{"formula": "wurtzite GaN", "sg": "P63mc", "case": "Fe on Ga's site next to In on Ga's site, charge +1, spin 2, about Cs symmetry, nucleus: Ga with 4 N at 1.94 to 1.98 Å, 3.17 Å from the atom with the most spin, mean of 2 alike", "xc": "hybrid DFT (HSE06)", "remark": "the isotropic part lacks core polarization", "gallium-69 contact hyperfine constant [MHz]": 14.7, "⁶⁹Ga anisotropic hyperfine parameter b (A∥ = a + 2b) [MHz]": 1.00}
{"formula": "beta-Ga2O3", "case": "calcium incorporated on the gallium sublattice adjacent to iron incorporated on the gallium sublattice, charge +1, spin 3/2, on the Ga site with 6 O at a mean 2.00 Å and the Ga site with 6 O at a mean 2.00 Å, about C1 symmetry, nucleus: Ga with 6 O at 1.91 to 2.11 Å, 3.06 Å from the atom with the most spin", "xc": "hybrid DFT (HSE06)", "remark": "the ground state is unsure; the isotropic part lacks core polarization", "gallium-69 contact hyperfine constant [MHz]": 6.51, "⁶⁹Ga anisotropic hyperfine parameter b (A∥ = a + 2b) [MHz]": 0.92}